When C8H18N2O4 [C2/m] (at 6 GPa) is calculated with r2SCAN+D3(BJ) (remark: without LO-TO splitting), the maximum zone-center phonon frequency (no LO-TO splitting) is 3210 cm-1. When YCdAsO [P4/nmm] is calculated with MACE-MPA-0 (machine-learned potential) (remark: without LO-TO splitting), the maximum zone-center phonon frequency (no LO-TO splitting) is 376 cm-1. We ran PBEsol+D3(BJ) on gray arsenic [R-3m, No. 166] (ε_biax = +2.4% in the (0001) plane) (remark: without LO-TO splitting) and found that its maximum zone-center phonon frequency (no LO-TO splitting) is 216 cm-1. Experimentally, unstrained As (R-3m) has a highest zone-centre phonon of 257 cm⁻¹ (A1g mode, crystalline As, Raman spectroscopy). When Y2Cr2CSi2 [C2/m, No. 12] is calculated with PET-OMat-S (machine-learned potential) (remark: without LO-TO splitting), the maximum zone-center phonon frequency (no LO-TO splitting) is 637 cm-1.